Simulation summary

Task: estimate the LAK on r²SCAN geometries result for a Ga atom (bonded to 4 O at 1.81 to 1.85 Å) (the higher in coupling of 2 such) in low-density amorphous InGaZnO4 (5.24 g/cm³) (pristine, quenched model 8) (remark: such values missed their lab check; a learned potential made the glass).
Answer: quadrupole coupling C_Q of ⁷¹Ga 12.8 MHz

Q: What does DFT (r2SCAN) give for a Ga atom (bonded to 4 O at 1.81 to 1.93 Å) (the higher in coupling of 2 such) in non-crystalline Ga2O3 (pristine, quenched model 2) (remark: such values missed their lab check; a learned potential made the glass)?
A: The quadrupole coupling C_Q of ⁷¹Ga is 22.4 MHz and the field-gradient asymmetry η is 0.61.

Q: What does LAK on r²SCAN geometries give for a Ga atom (bonded to 4 O; 3.87 Å from the defect) at interstitial H (charge +1; as a hydroxyl; nearest metals Zn at 2.3 Å, Zn at 2.3 Å, In at 2.6 Å, In at 2.9 Å and In at 3.0 Å) in amorphous In-Ga-Zn oxide (In:Ga:Zn = 3:1:2) (remark: such values missed their lab check; a learned potential made the glass)?
A: The quadrupole coupling C_Q of ⁷¹Ga is -15.8 MHz.

Q: What does DFT (r2SCAN) give for a Ga atom (bonded to 4 O at 1.81 to 1.91 Å) in amorphous Ga-Zn oxide (Ga:Zn = 2:1) (defect-free, quenched sample 1) (remark: such values missed their lab check; a learned potential made the glass)?
A: The quadrupole coupling C_Q of ⁷¹Ga is -19.1 MHz and the field-gradient asymmetry η is 0.83.

Q: What does LAK on r²SCAN geometries give for a Ga atom (bonded to 4 O; 3.87 Å from the defect) at interstitial H (charge -1; as H on metal; nearest metals Ga at 1.6 Å, Ga at 2.4 Å, Zn at 2.4 Å, Ga at 2.8 Å and Zn at 2.9 Å) in amorphous In-Ga-Zn oxide (In:Ga:Zn = 1:3:2) (remark: such values missed their lab check; a learned potential made the glass; usually not the lowest form at this charge; includes a lasting rearrangement of the glass)?
A: The quadrupole coupling C_Q of ⁷¹Ga is 15.6 MHz.

Task: estimate the LAK on r²SCAN geometries result for a Ga atom (bonded to 4 O; 2.59 Å from the defect) at interstitial H (charge -1; as H on metal; nearest metals Zn at 1.7 Å, Zn at 1.7 Å, Ga at 2.6 Å, Zn at 2.7 Å and Ga at 3.0 Å) in amorphous In-Ga-Zn-O (In:Ga:Zn = 1:3:6) (remark: such values missed their lab check; a learned potential made the glass; usually not the lowest form at this charge).
Answer: quadrupole coupling C_Q of ⁷¹Ga 19.5 MHz